Calculated properties

formula	symmetry	system	method	remark	result
B1 aluminum nitride(110) slab	-	21.5 Å film	DFT (r2SCAN)	-	mean distance to the nearest neighbour 1.983 Å; distance between the film's outermost nuclei 19.89 Å; shortest distance between two atoms 1.914 Å
NbScSe4	P2/m, no. 10	2D form, 1 layer	PBE+D3(BJ)	-	mean distance to the nearest neighbour 2.600 Å; height between the outermost atoms 3.212 Å; lattice constant a 3.554 Å; lattice constant b 6.332 Å
calcium monosilicide	-	film, in (001) orientation,, about 8 Å thick, with La for the outermost Ca	DFT (PBE)	-	mean distance to the nearest neighbour 2.757 Å; height between the outermost atoms 6.198 Å; distance from a replaced site to the nearest atom of the rest of the film 3.086 Å
orthorhombic CaCl2	Pnnm	(010) surface, 9.7 Å film	DFT (r2SCAN)	-	mean distance to the nearest neighbour 2.698 Å; distance between the film's outermost nuclei 8.838 Å; shortest distance between two atoms 2.658 Å
C3Ge5Si2(11-20) slab	R3m, no. 160	5.2 Å film	DFT (PBE)	-	mean distance to the nearest neighbour 1.999 Å; distance between the film's outermost nuclei 4.946 Å; shortest distance between two atoms 1.508 Å
bismuth telluride	R-3m, no. 166	2D form, 2 layers	PBE+D3(BJ)	-	mean distance to the nearest neighbour 3.098 Å; height between the outermost atoms 17.71 Å; mean spacing of the layers 10.17 Å
B4V3(100) slab	Immm, no. 71	5.9 Å film	DFT (PBEsol)	-	mean distance to the nearest neighbour 1.930 Å; distance between the film's outermost nuclei 4.529 Å; shortest distance between two atoms 1.715 Å
Ga2SSe	R3m, no. 160	2D form, 1 layer	PBE+D3(BJ)	-	mean distance to the nearest neighbour 2.420 Å; height between the outermost atoms 4.750 Å; lattice constant a 3.692 Å
Co2Ga3Ir(110) slab	P4/mmm, no. 123	6.2 Å film	DFT (PBEsol)	-	mean distance to the nearest neighbour 2.460 Å; distance between the film's outermost nuclei 4.491 Å; shortest distance between two atoms 2.375 Å
AlN4Sc3(010) slab	C2/m, no. 12	4.6 Å film	DFT (r2SCAN)	-	mean distance to the nearest neighbour 2.016 Å; distance between the film's outermost nuclei 3.102 Å; shortest distance between two atoms 1.847 Å
Pb4SSe2Te	Cm, no. 8	2D form, 1 layer	rev-vdW-DF2	-	mean distance to the nearest neighbour 2.831 Å; height between the outermost atoms 3.178 Å; lattice constant a 4.402 Å; lattice constant b 8.841 Å
orthorhombic iron diselenide(010) slab	-	11.6 Å film	DFT (r2SCAN)	doubtful	mean distance to the nearest neighbour 2.328 Å; distance between the film's outermost nuclei 10.19 Å; shortest distance between two atoms 2.252 Å
GeSiTa(0001) slab	P3_212, no. 153	11.2 Å film	DFT (PBE)	-	mean distance to the nearest neighbour 2.600 Å; distance between the film's outermost nuclei 9.427 Å; shortest distance between two atoms 2.533 Å
orthorhombic dinickel germanide(001) slab	-	7.3 Å film	DFT (PBE)	-	mean distance to the nearest neighbour 2.389 Å; distance between the film's outermost nuclei 5.957 Å; shortest distance between two atoms 2.268 Å
2H-AlAuO2(10-10) slab	P6_3/mmc, no. 194	12.7 Å film	DFT (PBE)	-	mean distance to the nearest neighbour 1.971 Å; distance between the film's outermost nuclei 12.03 Å; shortest distance between two atoms 1.847 Å
alpha-alumina(0001) slab	R-3c, no. 167	6.6 Å film	DFT (PBE)	-	mean distance to the nearest neighbour 1.793 Å; distance between the film's outermost nuclei 4.380 Å; shortest distance between two atoms 1.704 Å
zinc-blende beryllium telluride(110) slab	-	5.9 Å film	DFT (PBEsol)	-	mean distance to the nearest neighbour 2.382 Å; distance between the film's outermost nuclei 4.279 Å; shortest distance between two atoms 2.368 Å
Al4Ni3(001) slab	C2/m, no. 12	4.5 Å film	DFT (PBEsol)	-	mean distance to the nearest neighbour 2.377 Å; distance between the film's outermost nuclei 2.860 Å; shortest distance between two atoms 2.372 Å
Cd2PCl	-	(11-20) film, about 9 Å thick (on the ordered crystal's own axes), with Bi for the outermost P	DFT (PBEsol)	-	mean distance to the nearest neighbour 2.549 Å; height between the outermost atoms 8.241 Å; distance from a replaced site to the nearest atom of the rest of the film 2.735 Å
Al2Ti	-	film, in (001) orientation,, about 12 Å thick, with Si for the outermost Al	DFT (LDA)	-	mean distance to the nearest neighbour 2.694 Å; height between the outermost atoms 9.970 Å; distance from a replaced site to the nearest atom of the rest of the film 2.757 Å
MoN2Zr(11-20) slab	P-6m2, no. 187	4.4 Å film	DFT (PBEsol)	-	mean distance to the nearest neighbour 2.085 Å; distance between the film's outermost nuclei 3.008 Å; shortest distance between two atoms 2.006 Å
Cd2SSe(11-20) slab	P3m1, no. 156	4.2 Å film	DFT (r2SCAN)	-	mean distance to the nearest neighbour 2.500 Å; distance between the film's outermost nuclei 2.713 Å; shortest distance between two atoms 2.468 Å
Hf3Si2(100) slab	P4/mbm, no. 127	7.0 Å film	DFT (r2SCAN)	-	mean distance to the nearest neighbour 2.599 Å; distance between the film's outermost nuclei 5.624 Å; shortest distance between two atoms 2.408 Å
Co2Si2TiV(100) slab	Pmn2_1, no. 31	5.4 Å film	DFT (PBE)	-	mean distance to the nearest neighbour 2.326 Å; distance between the film's outermost nuclei 4.285 Å; shortest distance between two atoms 2.219 Å